First-principles data

r²SCAN shifted to the HSE06 gap run on Li₂HgCdF₆ (Cm) finished: static refractive index n(0) = 1.63, electronic part of the relative permittivity (εel) = 2.66, refractive index at 589 nm = 1.65, optical anisotropy Δn in the long-wavelength limit = 0.047, double refraction for 589 nm light = 0.050, V-number = 43
DFT-r2SCAN run on Ca₁₀Al₆Ge₉ (R3̄m) finished: bulk modulus B = 53 GPa
DFT-r2SCAN run on La₃OsO₈ (P1̄) finished: absolute value of the spin moment μS at the Os site (SOC included) = 0.32 μ_B
r²SCAN+rVV10 run on C₁₃H₁₆O₂ (C2) finished: mean atomic volume = 8.7 Å^3/atom
DFT-r2SCAN run on TaCuGa (Amm2) finished: energy width ΔE of the hyperbolic window = 0.00 eV, interband ε2 averaged over 800–2500 nm = 46
DFT-r2SCAN run on Pt3ZnSi5 (C2/c) finished: number of electrons in occupied 5d states per Pt atom = 8.9, occupied Pt 5d band center relative to the Fermi level = -5.05 eV, number of electrons in occupied 3d states per Zn atom = 10, occupied Zn 3d band center relative to the Fermi level = -7.59 eV, number of electrons in occupied 3p states per Si atom = 2.8, occupied Si 3p band center relative to the Fermi level = -4.54 eV
DFT-HSE06 run on C₁₁H₁₅N₅O₃S (P2₁) finished: calculated bandgap energy = 4.14 eV
DFT-r2SCAN run on KMgP₃O₉ (R3) finished: E_hull = 0.0 meV atom⁻¹, E_coh = 5.29 eV atom⁻¹, D_calc = 2.38 g/cm3